DFT results

Ag3 Na1 Ra2 S8 Si2 in P2
functional: PBEsol
density: 4.969 g/cm3
mean nearest-neighbour distance: 2.387 Å
cell length a: 6.740 Å
unit-cell edge length b: 8.128 Å
length of lattice vector c: 6.779 Å
∠(a, c) of the conventional cell: 90.08 °

Rh5Co in P-3m1
functional: r2SCAN
E$_{f}$: 0.02 eV per atom

Ag2 S1 Te2 in C2/m, (010) slab, 6.4 Å thick
functional: PBEsol
remark: doubtful
DOS within ~0.2 eV of E$_{F}$: 0.407 states/eV per atom

Br5 Cl1 Pt1 Ra1 in Cm
functional: PET-MAD-S 1.6 (machine-learned potential)
average volume per atom: 31.7 A^3/atom